1. CuAl2 (space group I4/mcm), substitutional tin on the copper site (SnCu): RPBE + defect scattering theory (remark: not checked against measurements) Tr(Δρ_0)/(3c) (c → 0) 2.00 μΩ cm per at.%
2. O vacancy near the a-HfO2/monolayer-WS2 interface, within a-HfO2, 6.1 Å beyond interface 1, first shell of 3 Hf: HSE06+D3(BJ) (remark: one site in one model; this method missed its lab check) isotropic Hf-177 hyperfine coupling constant of the atom with the largest spin density, charge state +1 239.4 MHz
3. orthorhombic antipolar ZrO2 (space group No. 61, Pbca) containing titanium on 37.5% of its cation sites, no applied stress, one SQS realization with cell contents Zr20Ti12O64: HSE06 on r2SCAN+rVV10 geometries (remark: not checked against measurements) relative energy with respect to the monoclinic phase 107.1 meV per formula unit
4. aqueous cleavage of the Hf-N bond of Hf(NH2)3-NHHf(NH2)3 (a cluster model of a nitrogen-rich nitride of Hf) by H2O2 (keeping its O-O bond), plus 3 explicit H2O, etchant conc. 1 M, route beginning with attachment of the incoming group to the metal: r2SCAN-D4/SMD//B3LYP-D4 (remark: this method missed its lab check; rough, as its top isn't a saddle; the metal has fewer neighbors than in many solids, so may react far more easily than its film; the metal may hold too few waters; ωB97M-V's barriers on metals are below measured ones; forms with a further bridge, which can be much lower, were left out) Gibbs energy of activation at 25 °C taken as the largest increase from the reactants or any preceding minimum on or off the reaction path 47.7 kJ/mol, log10 of the reaction rate per bond in 1/s from the Eyring equation at 25 °C with 1 M etchant 4.4
5. amorphous SiN:H network in which H makes up 20% of the atoms (Si44N62H26 cell), reaction Si-H + CH3OH → Si-OCH3 + H2 of one molecule with one Si-H bond, for one representative 1.47 Å bond, attacked Si with Si–H 1.47 Å and Si–N 1.69, 1.70 and 1.71 Å, leaving H bonded to 1 Si: r2SCAN+rVV10 (remark: barely checked against measurements; the glass is a bond-switching model; probably about 0.2 eV too low, to judge by coupled cluster on molecules) transition-state energy relative to the gas-phase molecule and pristine glass 1.78 eV, E_TS − E(lowest state of the molecule beside the bond) 2.71 eV
6. amorphous In-Ga-Zn oxide (In:Ga:Zn = 2:1:2), In atom (bonded to 5 O; 3.89 Å from the defect) at an O vacancy holding one H (charge +1; as H on metal; the missing O was bonded to 3 In and 1 Ga; nearest metals Ga at 1.9 Å, In at 2.2 Å, In at 2.4 Å, In at 2.5 Å and Ga at 3.4 Å): LAK on r2SCAN geometries (remark: such values missed their lab check, which had only other elements; a learned potential made the glass) ¹¹⁵In quadrupole coupling C_Q (eQV_zz/h) 265 MHz
7. threefold-coordinated N with a dangling bond (bonded to three Ga) near the SiO2/GaN(1-100) interface, 0.8 Å into the GaN from interface 1, total charge 0, reaction: N• + H2 → N-H + H: DFT-HSE06 (remark: one path at one site in one model; not checked against measurements) relative energy of the initial state (zero: separated neutral dangling bond and H2 gas molecule) 0.28 eV, apparent reaction barrier measured from the isolated neutral dangling bond and gaseous H2 0.35 eV, ΔE(∞), reactants and products each at infinite separation -0.45 eV
8. silyl-transfer reaction WO2Cl2 + SiH4 → WO2(SiH3)Cl + HCl in the gas phase: transition-state theory with Eckart tunneling on PW6B95-D3(BJ)//ωB97X-D3(BJ) (remark: not checked against measurements) log10 of the high-pressure-limit rate constant (cm³ molecule⁻¹ s⁻¹) at 100 °C -36.2, log10 of the high-pressure-limit rate constant (cm³ molecule⁻¹ s⁻¹) at 200 °C -31.2, log10 of the high-pressure-limit rate constant (cm³ molecule⁻¹ s⁻¹) at 300 °C -27.9, log10 of the high-pressure-limit rate constant (cm³ molecule⁻¹ s⁻¹) at 400 °C -25.5
9. the reaction Ir(CO)2* → Ir(CO)* + CO* on Al/Ir-terminated IrAl(110): rev-vdW-DF2 (remark: this method puts whole depositions too far uphill) reaction energy at infinite separation of the adsorbed species 0.03 eV
10. clean (100) surface of TiN, reaction Ru(tmm)(CO)3 → Ru(tmm)(CO)2* + CO* (Ru(tmm)(CO)3 = tricarbonyl(trimethylenemethane)ruthenium) at a full inhibitor layer of 1-hexyne (bound by BuCCH → C6H9* + ½ H2; 5.6 per nm²), 1.78 nm² supercell, gas pressure 10 Pa: transition-state theory on rev-vdW-DF2//r2SCAN+rVV10 (remark: not checked against measurements; a higher saddle may lie on the way; a spectator ligand has slipped on or left its metal; an unconfirmed saddle; the inhibitors move aside, over an unknown barrier; with estimated vibrations) log10 of the backward rate constant (s⁻¹) at 250 °C 2.5
11. the reaction NH2NH* → NH2N* + H* on Rh(111): r2SCAN+rVV10//rev-vdW-DF2 (remark: the same calculation in rev-vdW-DF2 missed its lab check; the slab's lower magnetic state isn't used) intrinsic activation energy of the surface step, from the adsorbed reactant 1.29 eV
12. 4H-SiC, substitutional aluminum on the silicon site paired with a hydrogen interstitial (Al_Si–H_i), 4H polytype, charge -1, spin 1/2, on the quasi-cubic site of Si, about Cs symmetry, nucleus: C with 3 Si at 1.85 to 1.87 Å, 1 Al at 1.99 Å and 1 H at 2.06 Å, 2.06 Å from the atom with the most spin, mean of 2 alike: PBEsol on HSE06 geometries (remark: this charge is never the stable one) A_iso(¹³C) 31.3 MHz, ¹³C anisotropic hyperfine parameter b (A∥ = a + 2b) 5.22 MHz, Voronoi spin population of the atom 0.053 electrons
13. N2H4 adsorbed on the Ir(111) surface precovered with 11.6 × 10^14 F atoms/cm², 1.03 nm² of surface per periodic cell: optB88-vdW//rev-vdW-DF2 (remark: the same calculation in rev-vdW-DF2 missed its lab check on clean surfaces) chemisorption or physisorption energy (negative if bound) -4.21 eV, coverage-induced change in adsorption energy from the clean surface (positive if weaker) -2.57 eV
14. lone Ru adatom on the Ga-alloyed Ta(110) surface, with Ga in 25% of top-layer sites: r2SCAN+rVV10 (remark: the added element's arrangement is assumed) nearest-neighbour distance to Ta at the preferred adsorption site 2.43 angstrom, vertical distance above the outermost atom of the clean surface, at the minimum-energy site 1.27 angstrom, Bader charge at the lowest-energy site -0.99 e, unsigned Hirshfeld spin moment of the adatom in its ground-state adsorption site 0.00 Bohr magnetons
15. gaseous SnCl2(SMe2), name: dichloro(dimethyl sulfide)tin: r2SCAN-D4//ωB97X-D3(BJ) (remark: not checked against measurements) ionisation energy (vertical) 8.62 eV, adiabatic ionisation energy 8.32 eV, EA_ad (anion is a loosely bound fragment complex) 1.09 eV, vertical detachment energy (VDE) of the anion as a loosely bound fragment complex 2.06 eV
16. Cu atom dissolved interstitially in amorphous AlN, net charge +1, mean of the cells: DD-PBE0 on r2SCAN geometries (remark: not checked against measurements; a learned potential made the glass; a lower path may be missing) energy barrier to migrate 10 Å from the most stable site 2.51 eV
17. GaN(0001), with three Cl for every four top Ga atoms, etch step *GaCl + *N + HF(g) + H2O(g) → *GaCl-F + *N-H + H2O(g) (HF splitting its H-F bond over GaCl and N, with H2O as the proton's relay), site with one N atom initially bonded to four Ga atoms (1.93, 1.94, 1.95, 1.98 Å), 1.05 nm² surface cell: ωB97M-V//r2SCAN+rVV10 (remark: not checked against measurements; other bonds change too; the polar slab has an unscreened field) combined adsorption energy of the two reactant molecules before reaction (negative = exothermic) -1.28 eV
18. native oxide of tungsten, modeled as amorphous WO3 with 4.1 OH per nm², reaction O-H* + Hf(NMe2)4 → O-Hf(NMe2)3* + HNMe2 (Hf(NMe2)4 = tetrakis(dimethylamido)hafnium) at a full inhibitor layer of acetic acid (bound by AcOH + OH* → C2H3O2* + H2O; 3.4 per nm²), less one molecule per cell,, 1.46 nm² supercell, gas pressure 10 Pa: transition-state theory on HSE06-D3(BJ)//r2SCAN+rVV10 (remark: not checked against measurements; from a constrained structure, not a true saddle; its electronic state is in doubt; may be too low, as electrons probably enter the slab's coarsely sampled conduction band; one patch of a glass that a learned potential made; the constraint may raise the top; with estimated vibrations) Arrhenius activation energy of the reaction from the adsorbed state at 250 °C 1.10 eV, decadic logarithm of the rate coefficient in s⁻¹ for reaction out of the adsorbed state at 250 °C 2.6, log10 of the backward rate constant (s⁻¹) at 250 °C 2.4, log10 of the fraction of impinging molecules that react at 250 °C -6.7
19. o-phase Hf0.5Zr0.5O2(100) on an amorphous SiO2 layer, Si atom (bonded to 4 O at 1.59 to 1.82 Å; 2.9 Å from the defect's centre; 6.1 Å into the amorphous SiO2 from the interface) at an O vacancy (charge +2; 4.6 Å into the amorphous SiO2 from the interface) in a stack: r2SCAN ΔSCF on HSE06 geometries (remark: atoms' shifts narrowly missed their lab check; one small model of the interface; the alloy is an ordered stand-in; atoms move off their sites; the frozen core made Si's shifts 12% too large in test molecules; not converged with the cell's size) Si 2p binding energy shift relative to the average inside the defect-free amorphous SiO2 1.48 eV
20. non-crystalline InGaZnO4 formed by cooling at 270 kelvin per picosecond, O atom (bonded to 2 In and 1 Zn; 3.25 Å from the defect) at interstitial H (charge +1; as a hydroxyl; nearest metals Ga at 2.5 Å, In at 2.7 Å, Zn at 3.0 Å, In at 3.2 Å and Ga at 3.6 Å): HSE06 on r2SCAN geometries (remark: such values missed their lab check; a learned potential made the glass) ¹⁷O NMR quadrupolar coupling parameter C_Q 5.87 MHz
21. methylated amorphous SiO2 (a model of SiOCH), with 2.8 Si-CH3 and 1.4 OH per nm², carrying the product of O-H* + Ru(PhEt)(Et-chd) → O-Ru(PhEt)(Et-chd·H)*, reaction Ru(PhEt)(Et-chd·H)* + H2 → Ru(Et-chd·H)(H2)* + PhEt (with further changes of bonds), cell footprint 1.45 nm²: rev-vdW-DF2//r2SCAN+rVV10 (remark: not checked against measurements; a lower path may exist; a structure isn't fully relaxed; an unconfirmed saddle; one patch of a glass that a learned potential made; the saddle may be that of another motion; the slab may have a lower form) activation energy from the adsorbed state 1.32 eV, transition-state energy relative to the separated reactants 1.25 eV
22. beta-Si3N4 (space group P63/m), substitutional boron on the silicon site paired with a nitrogen vacancy (BSi–VN), charge +1, spin 1/2, on the N site with 3 Si at a mean 1.73 Å, about Cs symmetry, nucleus: N with 3 Si at 1.70 to 1.76 Å, 1.7 Å from the atom with the most spin: DFT-HSE06 (remark: this charge is never the stable one) a_iso(¹⁴N) 12.6 MHz, ¹⁴N anisotropic hyperfine constant b (A∥ = a + 2b) 1.80 MHz, e²Qq/h (¹⁴N) -2.27 MHz, η_EFG 0.23, Voronoi spin population of the atom 0.035 electrons, local s-channel spin population (PAW-sphere projection) 0.004 electrons
23. monoclinic HfO2 (space group P21/c), N on O's site next to interstitial F, charge -1, spin 1/2, on the O site with 3 Hf at a mean 2.08 Å, about C1 symmetry, nucleus: O with 4 Hf at 2.12 to 2.29 Å, 2.65 Å from the atom with the most spin: PBEsol on HSE06 geometries (remark: this charge is never the stable one) isotropic ¹⁷O HFCC -11.7 MHz, b(¹⁷O) in A∥ = a + 2b -4.25 MHz, ¹⁷O C_Q -0.87 MHz, Voronoi spin population of the atom 0.026 electrons
24. gaseous Zn(SiH3), name: (silyl)zinc: ωB97M-V//ωB97X-D3(BJ) Zn(4s) character of the attached electron's orbital at the anion's equilibrium geometry 41 %, Si(3p) character of the attached electron's orbital at the anion's equilibrium geometry 32 %, Si(3s) character of the attached electron's orbital at the anion's equilibrium geometry 13 %, contribution from outside the free atoms' occupied shells to the extra electron's orbital in the optimised anion 11 %, r_rms of the extra electron's orbital in the relaxed anion 2.5 angstrom